Task: estimate the ωB97M-V without VV10//ωB97X-D3(BJ) result for gaseous GaMe(vinyl) (name: methyl(vinyl)gallium).
Answer: μ_tot 0.51 D

Q: What does r2SCAN+rVV10 give for HOAc on an otherwise adsorbate-free Ta(110) facet (coverage 0.81 per nm², reacted: split into C2H3O (on Ta) and OH (on Ta), 1 C-O bond opened) (remark: this method missed its lab check; other products may be lower)?
A: The reactive adsorption energy from the gas (negative if exothermic) is -4.96 eV.

Q: What does HSE06 on r2SCAN geometries (VASP) give for Al substituting for Si at the (0001) single Shockley-type stacking fault, (3,1) in Zhdanov notation, in silicon carbide (SiC) (P63mc, no. 186) (4H polytype, Zhdanov numbers counted towards the Si face, charge -1) (remark: not checked against measurements; uncertain by about 0.005 eV from the potential step across the fault)?
A: The segregation energy (on the site nearest the fault plane, negative if bound, from the bulk's hexagonal site, from the side of the polar fault on which the guest's energy is lower) is 0.012 eV and the segregation energy (on the lowest site near the fault, negative if bound, from the bulk's hexagonal site, from the side of the polar fault on which the guest's energy is lower) is -0.067 eV.

Q: What does B2GP-PLYP-D3(BJ)//ωB97X-D3(BJ) give for the gas-phase dissociation SnH3(SMe) → SnH3 + SMe (remark: not checked against measurements)?
A: The bond strength (BDE, 0 K) is 2.91 eV.

Q: What does transition-state theory on optB88-vdW//r2SCAN+rVV10 give for (benzene)(1,3-cyclohexadiene)ruthenium adsorbed on a full inhibitor layer of butanethiol (bound by BuSH → C4H9S* + ½ H2; 5.6 per nm²), less one molecule per cell, on bare TiN(100) surface (1.78 nm² cell) (remark: not checked against measurements; the reference layer relaxed to a lower form; with estimated vibrations)?
A: The common logarithm of k_des in s⁻¹ for the molecularly adsorbed species leaving intact at 150 °C is 9.6, the common logarithm of k_des in s⁻¹ for the molecularly adsorbed species leaving intact at 250 °C is 11.2 and the common logarithm of k_des in s⁻¹ for the molecularly adsorbed species leaving intact at 350 °C is 12.3.

Q: What does r2SCAN-D4//ωB97X-D3(BJ) give for the electron-induced loss of a singly charged oxygen cation from gas-phase SiOF2 leaving neutral SiF2 and 2 free electrons (remark: not checked against measurements)?
A: The thermodynamic threshold energy at 0 K is 19.11 eV.

Q: What does ωB97M-V/SMD//B3LYP-D4 give for the intermediate in the aqueous cleavage of the In-N bond of InCl2(H2O)-NH2 (a cluster model of InN) by HBr (3 further explicit waters, etchant at 1 mol/L, its parts already together, a path on which the metal first binds the new group; at this point: with the bond whole and a new group other than water on the metal)?
A: The Wiberg bond order between the central In and the leaving N is 0.33, the central In atomic charge (IAO) is 1.17 e, the leaving-nitrogen IAO charge is -0.81 e and the Wiberg bond index of the newly formed In–Br bond is 0.67.

Task: estimate the RPBE result for an interstitial N atom (N(i)) in cobalt (Co) (P63/mmc, no. 194) (ferromagnetic, most stable site, N next to 6 Co).
Answer: minimum N-Co distance 1.86 Å and distance from N to the nearest ideal Co lattice site 1.77 Å